DFT results

DFT-PBEsol predicts that a neutral gallium antisite on the zirconium site (Ga_Zr) (site 1 of 2) in hexagonal Ga1 N2 Sn1 Zr4 (P-6m2, no. 187) (32 atoms per supercell, pure elements as reference) (remark: doubtful) has a formation energy of 3.65 eV.
MACE-MPA-0 (machine-learned potential) gives a neutral vacant sulfur site (Va_S) (site 5 of 5) in rhombohedral S5 Se1 Te1 Zn7 (R3m, no. 160) (42 atoms per supercell, pure elements as reference) a formation energy of 3.69 eV.
DFT-PBEsol predicts that a neutral sodium antisite on the silver site (Na_Ag) in hexagonal Ag1 F2 Na1 (P63/mmc, no. 194) (32 atoms per supercell, pure elements as reference) has a formation energy of -3.47 eV.
DFT-r2SCAN predicts that a neutral vacant copper site (Va_Cu) in orthorhombic Cu1 O4 Rh1 Zn1 (Imma, no. 74) (28 atoms per supercell, pure elements as reference) has a formation energy of 2.20 eV.
SevenNet-0 (machine-learned potential) gives a neutral native gallium interstitial (Ga_i) in orthorhombic Al2 Ga3 In1 P6 (C222, no. 21) (24 atoms per supercell, pure elements as reference) a formation energy of 2.12 eV.
PET-OMat-S+D3(BJ) (machine-learned potential) predicts that a neutral In-on-Al antisite (site 3 of 3) in InGaAl3Sb5 (Imm2) (50-atom cell, from the pure elements) has a formation energy of 0.09 eV.
PBEsol+D3(BJ) gives a neutral vacant antimony site (Va_Sb) (site 5 of 7) in monoclinic Al2 Ga2 In3 Sb7 (Cm, no. 8) (42 atoms per supercell, pure elements as reference) (remark: doubtful: it includes the strain energy of another functional's geometry) a formation energy of 2.42 eV.
PET-OMat-S (machine-learned potential) predicts that a neutral vacant lanthanum site (Va_La) (site 2 of 2) in trigonal Ag1 In3 La2 (P3m1, no. 156) (36 atoms per supercell, pure elements as reference) has a formation energy of 2.40 eV.
r2SCAN+rVV10 predicts that a neutral vacant zinc site (Va_Zn) (site 4 of 6) in triclinic ordered ZnS0.125Se0.875 (P1, no. 1) (32 atoms per supercell, pure elements as reference) has a formation energy of 3.67 eV.
DFT-HSE06 predicts that a neutral Ag interstitial in KAgRuF6 (P312) (27-atom cell, from the pure elements) (remark: doubtful: it includes the strain energy of another functional's geometry) has a formation energy of 1.24 eV.
DFT-r2SCAN gives a neutral zinc antisite on the silver site (Zn_Ag) (site 2 of 3) in monoclinic Ag6 Sr1 Zn6 (C2/m, no. 12) (26 atoms per supercell, pure elements as reference) a formation energy of -0.03 eV.
DFT-HSE06 predicts that a neutral vacant antimony site (Va_Sb) in tetragonal Co2 Nb8 Rh1 Sb4 (I-42m, no. 121) (30 atoms per supercell, pure elements as reference) (remark: doubtful: it includes the strain energy of another functional's geometry) has a formation energy of 2.64 eV.